Simulation summary

AgMnV2O7 [C2], at 300 K by r2SCAN+U => phonon frequency below which 50% of the heat is carried for a grain size of 100 nm 106 cm⁻¹, phonon frequency below which 90% of the heat is carried for a grain size of 100 nm 445 cm⁻¹
Ti2Ni2GaBi [I-42d], at 600 K by r2SCAN meta-GGA => phonon frequency below which 50% of the heat is carried for a grain size of 100 nm 65 cm⁻¹, phonon frequency below which 90% of the heat is carried for a grain size of 100 nm 137 cm⁻¹
MgZnGe2O6 [C2/c], at 300 K by r2SCAN meta-GGA => phonon frequency below which 50% of the heat is carried for a grain size of 100 nm 81 cm⁻¹, phonon frequency below which 90% of the heat is carried for a grain size of 100 nm 289 cm⁻¹
hexagonal LaBr3 [P63/m], at 300 K by r2SCAN+rVV10 => phonon frequency below which 50% of the heat is carried for a grain size of 100 nm 50 cm⁻¹, phonon frequency below which 90% of the heat is carried for a grain size of 100 nm 121 cm⁻¹
Be<sub>2</sub>GeSiAs<sub>4</sub> [#82], 300 K by r2SCAN meta-GGA => phonon frequency below which 50% of the heat is carried for a grain size of 100 nm 99 cm⁻¹, phonon frequency below which 90% of the heat is carried for a grain size of 100 nm 173 cm⁻¹
Na<sub>3</sub>Ca<sub>3</sub>GaP<sub>4</sub> [#186], 300 K by r2SCAN meta-GGA => phonon frequency below which 50% of the heat is carried for a grain size of 100 nm 50 cm⁻¹, phonon frequency below which 90% of the heat is carried for a grain size of 100 nm 184 cm⁻¹
CaAlSiO4(OH) [P212121], at 600 K by r2SCAN meta-GGA => phonon frequency below which 50% of the heat is carried for a grain size of 100 nm 105 cm⁻¹, phonon frequency below which 90% of the heat is carried for a grain size of 100 nm 303 cm⁻¹
RbUO<sub>3</sub> [#221], 600 K by r2SCAN+U => phonon frequency below which 50% of the heat is carried for a grain size of 100 nm 118 cm⁻¹, phonon frequency below which 90% of the heat is carried for a grain size of 100 nm 323 cm⁻¹
Mg<sub>2</sub>FeAsO<sub>6</sub> [#146], 300 K by r2SCAN+U => phonon frequency below which 50% of the heat is carried for a grain size of 100 nm 122 cm⁻¹, phonon frequency below which 90% of the heat is carried for a grain size of 100 nm 246 cm⁻¹
Na4Li5(BO3)3 [C2/c], at 300 K by r2SCAN meta-GGA => phonon frequency below which 50% of the heat is carried for a grain size of 100 nm 66 cm⁻¹, phonon frequency below which 90% of the heat is carried for a grain size of 100 nm 222 cm⁻¹
CaZnOS [#36], 300 K by r2SCAN meta-GGA => phonon frequency below which 50% of the heat is carried for a grain size of 100 nm 82 cm⁻¹, phonon frequency below which 90% of the heat is carried for a grain size of 100 nm 203 cm⁻¹
Ca<sub>2</sub>MgMnSe<sub>4</sub> [#10], 300 K by r2SCAN meta-GGA => phonon frequency below which 50% of the heat is carried for a grain size of 100 nm 82 cm⁻¹, phonon frequency below which 90% of the heat is carried for a grain size of 100 nm 158 cm⁻¹